ordered CuZn0.5Cd0.5GaS3 [P1], +1.2% biaxial strain in the (001) plane by DFT-r2SCAN => mh* (harmonic average over directions) 0.485 m0, strain energy 2.737 meV/atom, half-trace of the in-plane stress tensor (compression negative) 1.812 GPa
K2SnHfSe4 [Imma] by DFT-r2SCAN => mh* (harmonic average over directions) 0.283 m0, energy relative to the P2/m ordering with 46% unlike pairs 16.83 meV/atom
Pb5SnS3Te3 [P3m1] by WC (remark: doubtful: the gap is so narrow that the bands may be inverted) => mh* (harmonic average over directions) 0.139 m0
tetragonal tungsten bronze K0.6Li0.4NbO3 [P4/mbm] by DFT-PBEsol => mh* (harmonic average over directions) 1.978 m0